Calculated properties

ZnCuLa in Pmma, #51 | DFT-r2SCAN | stiffness coefficient c11 108 GPa | stiffness coefficient c12 46.0 GPa | stiffness coefficient c13 62.5 GPa | stiffness coefficient c22 61.3 GPa | stiffness coefficient c23 50.8 GPa | stiffness coefficient c33 107 GPa